Computed values

ZrCoAl3 (space group Pnma); r2SCAN meta-GGA; Drude plasma frequency 3.01 eV; √⟨v_F²⟩ 3.04 ×10⁵ m/s; ρ0 × λ 17.3 ×10⁻¹⁶ Ω m²; min. plasma freq. 2.06 eV; ħω_p (max) 4.25 eV; ρ0λ along the best axis 8.86 ×10⁻¹⁶ Ω m²